{"compound": "Tl3PS4", "space_group": "Pnma", "system": "(010) surface", "method": "HSE06, as a correction to r2SCAN+rVV10", "E_vac − EC (HSE06) [eV]": 2.61}